{"compound": "Ru(acac)2(CO)2 adsorbed on Ru/Si-terminated CsCl-type RuSi(110)", "system": "acac: acetylacetonate", "method": "RPBE//rev-vdW-DF2", "remark": "the same calculation in rev-vdW-DF2 missed its lab check", "binding energy to the surface (negative if bound) [eV]": 1.44, "ΔE_f [Ru(s), CH4(g), H2O(g), H2(g) reference] [eV]": 17.90}
{"compound": "Co(CO)3(NO) on unpassivated RuAl(110)", "system": "coverage 1.00 per nm², intact", "method": "rev-vdW-DF2", "remark": "the same calculation in r2SCAN+rVV10 missed its lab check; at best metastable, as a reacted form is lower in r2SCAN+rVV10", "ΔE_ads (negative means binding) [eV]": -3.53}
{"compound": "Zr(NEtMe)4 adsorbed on Si(100)-(2×1), with one Cl on each dimer atom", "system": "coverage 0.42 per nm², intact", "method": "r2SCAN+rVV10", "remark": "not checked against measurements; the gap nearly closes, so it's sensitive to the cell and method", "ΔE_ads (negative means binding) [eV]": -0.68}
{"compound": "SiMe3(NMe2) adsorbed on fluorinated α-Al2O3(0001), with 15.3 bridging F per nm²", "system": "coverage 0.73 per nm², intact", "method": "RPBE-D3//r2SCAN+rVV10", "remark": "not checked against measurements", "ΔE_ads (negative means binding) [eV]": -0.49}
{"compound": "acetylacetone (enol) adsorbed on bare Ge(100), with buckled dimers (p(2×2))", "system": "coverage 0.78 per nm², intact", "method": "RPA+rSE@PBEsol//r2SCAN+rVV10", "remark": "this method missed its lab check", "ΔE_ads (negative means binding) [eV]": -1.42}
{"compound": "acetylacetone (enol) adsorbed on α-cristobalite SiO2(101) with 2.4 OSiMe3 and 2.4 OH per nm²", "system": "coverage 0.61 per nm², intact", "method": "rev-vdW-DF2//r2SCAN+rVV10", "remark": "not checked against measurements; distant slab atoms move, so it may depend on the cell's size; one of several forms of this termination; at best metastable, as a reacted form is lower in r2SCAN+rVV10", "ΔE_ads (negative means binding) [eV]": -0.67}
{"compound": "MoF5 surface species on a Mo3Si(110) slab with silicon termination", "method": "optB88-vdW//rev-vdW-DF2", "remark": "the same calculation in rev-vdW-DF2 missed its lab check; some starts fell apart, so it may be short-lived", "binding energy to the surface (negative if bound) [eV]": -2.91, "formation energy E_f with respect to solid molybdenum and gaseous HF and H2 [eV]": -3.94}
{"compound": "EtOH adsorbed on GaN(0001), with NH2 on three in four of the top Ga atoms and NH3 on the rest", "system": "coverage 0.95 per nm², intact", "method": "HSE06-D3//r2SCAN+rVV10", "remark": "not checked against measurements; the slab has an unscreened polarization field", "ΔE_ads (negative means binding) [eV]": -0.45}
{"compound": "N2O/H(1 ML, fcc)/Ru(0001)", "system": "coverage 0.99 per nm², intact", "method": "r2SCAN+rVV10", "remark": "not checked against measurements", "ΔE_ads (negative means binding) [eV]": -0.21}
{"compound": "Ir(EtCp)(cod) adsorbed on Al/Ir-terminated IrAl(110) precovered with 4.5 Al per nm²", "system": "1.79 nm² cell, cod: 1,5-cyclooctadiene", "method": "rev-vdW-DF2", "remark": "this method missed its lab check on clean surfaces", "binding energy to the surface (negative if bound) [eV]": -2.80}
{"compound": "HCl on unpassivated NiSi(010) in Pnma notation (short axis = b)", "system": "coverage 0.89 per nm², intact", "method": "RPA@PBEsol//r2SCAN+rVV10", "remark": "not checked against measurements; the thin slab distorts; the surface is metastable, as it has a lower form; at best metastable, as a reacted form is lower in r2SCAN+rVV10", "ΔE_ads (negative means binding) [eV]": -0.16}
{"compound": "C2H4 adsorbed on hydroxylated rutile SnO2(110), with 4.7 terminal OH and 4.7 bridging OH per nm²", "system": "coverage 0.78 per nm², intact", "method": "HSE06-D3//r2SCAN+rVV10", "remark": "not checked against measurements; depends on the slab's thickness", "ΔE_ads (negative means binding) [eV]": -0.32}
{"compound": "enol tautomer of acetylacetone adsorbed on bare Cu(100)", "system": "coverage 0.99 per nm², intact", "method": "vdW-DF2", "remark": "the same calculation in r2SCAN+rVV10 missed its lab check", "ΔE_ads (negative means binding) [eV]": -0.54}
{"compound": "SiBr4/hydroxylated m-ZrO2(-111), bridging OH density 4.5 nm⁻²", "system": "coverage 0.75 per nm², intact", "method": "HSE06-D3//r2SCAN+rVV10", "remark": "not checked against measurements; partly dissociated, with a bond stretched by over 18%; a bond of the surface opens", "ΔE_ads (negative means binding) [eV]": -2.82}
{"compound": "Mo(NMe2)4 adsorbed on bare W(110)", "system": "coverage 0.88 per nm², intact", "method": "rev-vdW-DF2", "remark": "the same calculation in r2SCAN+rVV10 missed its lab check; partly dissociated, with a bond stretched by over 18%; at best metastable, as a reacted form is lower in r2SCAN+rVV10", "ΔE_ads (negative means binding) [eV]": -4.34}
{"compound": "NH3 adsorbed on aminated monoclinic HfO2(001), with 3.8 bridging NH2 and 3.8 bridging OH per nm²", "system": "coverage 0.95 per nm², intact", "method": "r2SCAN+rVV10", "remark": "not checked against measurements; the surface is metastable, as it has a lower form", "ΔE_ads (negative means binding) [eV]": -0.96}
{"compound": "HCl on Al-terminated θ-CuAl2(001) with 5.5 preadsorbed Cl atoms per nm²", "system": "1.46 nm² cell", "method": "optB88-vdW//rev-vdW-DF2", "remark": "the same calculation in rev-vdW-DF2 missed its lab check on clean surfaces; an adsorbed state may be short-lived", "binding energy to the surface (negative if bound) [eV]": -0.40}
{"compound": "SiH3OC(CH3)(CHC(CH3)(O))* on Si-terminated NiSi2(111)", "method": "r2SCAN+rVV10//rev-vdW-DF2", "remark": "the same calculation in rev-vdW-DF2 missed its lab check; a lower, chelated state may have been missed", "binding energy to the surface (negative if bound) [eV]": -1.96, "formation energy relative to CH4(g), H2O(g), SiH4(g) and H2(g) [eV]": 3.87}
{"compound": "atomic F adsorbed on Si/Ti-terminated C54-TiSi2(131) (axes a < b < c)", "method": "RPBE//rev-vdW-DF2", "remark": "the same calculation in rev-vdW-DF2 missed its lab check", "binding energy to the surface (negative if bound) [eV]": -5.46, "formation energy with HF(g) and H2(g) as reference states [eV]": -1.78}
{"compound": "AlHCl2 adsorbed on Mo(110)", "method": "RPBE//rev-vdW-DF2", "remark": "the same calculation in rev-vdW-DF2 missed its lab check; some starts fell apart, so it may be short-lived", "binding energy to the surface (negative if bound) [eV]": -1.67, "formation energy E_f with respect to solid aluminum and gaseous HCl and H2 [eV]": -3.30}
{"compound": "SiH3N(CH3)2 adsorbate on the Si termination of hexagonal MoSi2(10-11)", "method": "rev-vdW-DF2", "remark": "this method missed its lab check", "binding energy to the surface (negative if bound) [eV]": -0.70, "formation energy relative to CH4(g), NH3(g), SiH4(g) and H2(g) [eV]": 0.92}
{"compound": "HfBr4 adsorbed on a-Si2N2O (1.7 NH2 nm⁻², 3.4 OH nm⁻², 3.4 NH nm⁻²)", "system": "coverage 0.85 per nm², intact", "method": "ωB97M-V//r2SCAN+rVV10", "remark": "not checked against measurements; one small patch, and a learned potential made the glass; the surface is metastable, as it has a lower form", "ΔE_ads (negative means binding) [eV]": -1.89}
{"compound": "SiO adsorbed on the Al/Sc-terminated Al3Sc(111) surface", "method": "optB88-vdW//rev-vdW-DF2", "remark": "the same calculation in rev-vdW-DF2 missed its lab check", "binding energy to the surface (negative if bound) [eV]": -2.60, "formation energy referenced to gas-phase H2O, SiH4 and H2 [eV]": -1.37}
{"compound": "SiHCl3 on hydroxylated wz-ZnO(10-10) (3.0 terminal OH, 3.0 bridging OH, 3.0 H2O per nm²)", "system": "coverage 0.75 per nm², intact", "method": "rev-vdW-DF2//r2SCAN+rVV10", "remark": "not checked against measurements; at best metastable, as a reacted form is lower in r2SCAN+rVV10; a bond of the surface opens", "ΔE_ads (negative means binding) [eV]": -0.68}
{"compound": "SiH3OH(ads) on Si-terminated WSi2(112), tetragonal phase", "method": "optB88-vdW//rev-vdW-DF2", "remark": "the same calculation in rev-vdW-DF2 missed its lab check", "binding energy to the surface (negative if bound) [eV]": -0.61, "formation energy referenced to gas-phase H2O, SiH4 and H2 [eV]": -1.29}
{"compound": "CH3NCCH2 adsorbed on the Al/Ni-terminated NiAl(110) surface", "method": "rev-vdW-DF2", "remark": "this method missed its lab check", "binding energy to the surface (negative if bound) [eV]": -1.92, "formation energy referenced to gas-phase CH4, NH3 and H2 [eV]": 3.18}
{"compound": "Si0.5Ge0.5(100)-(2×1) with Cl-capped dimers (one Cl per dimer atom) and adsorbed SF6", "system": "coverage 0.82 per nm², intact", "method": "r2SCAN+rVV10", "remark": "not checked against measurements; one random arrangement of the alloy", "ΔE_ads (negative means binding) [eV]": -0.20}
{"compound": "Hf(OMe)4 adsorbed on bare Cu2O(111)", "system": "coverage 0.81 per nm², intact", "method": "r2SCAN+rVV10", "remark": "not checked against measurements; counts from the monomer, though the vapour can be largely dimers", "ΔE_ads (negative means binding) [eV]": -3.43}
{"compound": "SiH3N(C(CH3)(NCH(CH3)2))(CH(CH3)2)/CoSi2(111) (Si-terminated)", "method": "r2SCAN+rVV10//rev-vdW-DF2", "remark": "the same calculation in rev-vdW-DF2 missed its lab check", "binding energy to the surface (negative if bound) [eV]": -1.12, "formation energy relative to CH4(g), NH3(g), SiH4(g) and H2(g) [eV]": 6.28}
{"compound": "acetic acid adsorbed on TiN(111), with a full layer of NH in the places of the next N", "system": "coverage 1.08 per nm², intact", "method": "rev-vdW-DF2", "remark": "not checked against measurements; an idealized termination", "ΔE_ads (negative means binding) [eV]": -0.49}
{"compound": "CH3C(CH3)O adsorbed on Ir(111)", "method": "r2SCAN+rVV10//rev-vdW-DF2", "remark": "the same calculation in rev-vdW-DF2 missed its lab check", "binding energy to the surface (negative if bound) [eV]": -1.09, "formation energy referenced to gas-phase CH4, H2O and H2 [eV]": 2.14}
{"compound": "Ti(NMe2)4 adsorbed on β-Si3N4(0001) with 6.0 NH2 and 6.0 NH per nm²", "system": "coverage 0.67 per nm², intact", "method": "RPBE-D3//r2SCAN+rVV10", "remark": "not checked against measurements", "ΔE_ads (negative means binding) [eV]": -0.91}